Computed values

Compound	Case	Method	Remark	⁶⁷Zn C_Q [MHz]
InGaZnO4 in the amorphous phase	Zn atom (bonded to 5 O; 3.25 Å from the defect) at interstitial H (charge -1; as H on metal; nearest metals Ga at 1.6 Å, In at 2.1 Å, In at 2.7 Å, Zn at 3.3 Å and In at 3.4 Å)	LAK on r2SCAN geometries	such values missed their lab check; a learned potential made the glass; usually not the lowest form at this charge	13.4